Calculated properties

With rVV10, we obtain for fluorine (I4/mmm, No. 139) a density of states within about 0.2 eV of the Fermi level of 0.588 states/eV per atom and a mean Fermi velocity of 6.410 10⁵ m/s.
Calculations on intermetallic WFe2Ni (P4/mmm, No. 123) ((001) plane strained biaxially by -1.6%) with PBEsol+SOC yield a density of states within about 0.2 eV of the Fermi level of 0.787 states/eV per atom, a largest spin moment on one atom of 1.023 μB and a largest orbital moment on one atom, in size of 0.036 μB.